At the HSE06 hybrid DFT level, a neutral vacancy on the gallium sublattice (site 7 of 8) in a sheet of Ga4Te2SeS (32-atom supercell, referenced to the pure elements) (remark: doubtful: it includes the strain energy of another functional's geometry) shows a defect formation energy of 2.9 eV.

At the DFT (PBEsol) level, a neutral Hf vacancy (12-fold site) in Hf5Se4 (I4/m) (27-atom cell, Hf-rich) shows a defect formation energy of 1.6 eV.

According to BEEF-vdW, a neutral O vacancy in WTlOBr4 (C2/m) (28-atom cell, from the pure elements) (remark: doubtful: it includes the strain energy of another functional's geometry) has a defect formation energy of 5.5 eV.

According to DFT (PBEsol), a neutral vacancy on the nickel sublattice in NiAu4Cu3 (Pmmm) (32-atom supercell, referenced to the pure elements) has a defect formation energy of 0.3 eV.

At the HSE06 hybrid DFT level, a neutral calcium antisite on the palladium site (10-fold site) in Ca2Pd6As3 (P31m) (33-atom supercell, referenced to the pure elements) (remark: doubtful: it includes the strain energy of another functional's geometry) shows a defect formation energy of 0.1 eV.

According to HSE06 hybrid DFT, a neutral vacancy on the gold sublattice in Pd2AuSn (P4/mmm) (32-atom supercell, referenced to the pure elements) (remark: doubtful: it includes the strain energy of another functional's geometry) has a defect formation energy of 0.6 eV.

According to HSE06 hybrid DFT, a neutral palladium antisite on the germanium site (next to 3 Nb and 6 Pd) in NbPdGe (P-62m) (27-atom supercell, referenced to the pure elements) (remark: doubtful: it includes the strain energy of another functional's geometry) has a defect formation energy of 1.1 eV.

At the rVV10 level, a neutral Sb vacancy in AlSbSe4 (C2/m) (36-atom cell, from the pure elements) shows a defect formation energy of 1.6 eV.

According to DFT (PBEsol), a neutral vacancy on the hydrogen sublattice (site 2 of 2) in RbH4VO2F4 (C2/c) (24-atom supercell, referenced to the pure elements) has a defect formation energy of 0.7 eV.

At the DFT (PBEsol) level, neutral interstitial boron in CrPd14Ga (P4/mmm) (32-atom supercell, referenced to the pure elements) shows a defect formation energy of -0.9 eV.

According to DFT (PBEsol), a neutral vacancy on the palladium sublattice in Pd2Au8Al (P-1) (33-atom supercell, referenced to the pure elements) has a defect formation energy of 1.0 eV.

According to r2SCAN+D3(BJ), a neutral vacancy on the nitrogen sublattice in Zr6CN2 (P-31m) (27-atom supercell, referenced to the pure elements) has a defect formation energy of 4.6 eV.